Formula, Space group, Case, Method, Specific surface energy [J m-2]
Heusler Pd2TiSn, "Fm-3m, #225", "(110) facet, outermost layer Pd2TiSn, subsurface Pd2TiSn", r2SCAN meta-GGA, 1.35
Co3S4, "Fd-3m, #227", "(111) facet, outermost layer a half-occupied layer of Co, subsurface S", r2SCAN meta-GGA, 1.21
VFeP, "Pnma, #62", "(210) facet, outermost layer P, subsurface V", r2SCAN meta-GGA, 2.07
double perovskite Sr2DyRuO6, -, "(010) facet, outermost layer O, subsurface O and Sr", r2SCAN meta-GGA, 1.33
MgHgO2, "R-3m, #166", "(11-20) facet, outermost layer MgHgO2, subsurface MgHgO2", r2SCAN meta-GGA, 0.74
Co4Al3Si, P4/mmm, "(110) surface, ending in Co4Al3Si over Co4Al3Si", r2SCAN meta-GGA, 2.12
Ba2PdO3, "Immm, #71", "(110) facet, outermost layer a half-occupied layer of O, subsurface Ba2PdO2", r2SCAN meta-GGA, 0.87
Fe11Si, "Cmmm, #65", "(100) facet, outermost layer Fe11Si, subsurface Fe11Si", r2SCAN meta-GGA, 2.46